First-principles data

| crystal | symmetry | functional | effective mass of electrons [mₑ] |
|---|---|---|---|
| trigonal ordered Si0.5Ge0.5 | P-3m1 | WC | 0.21 |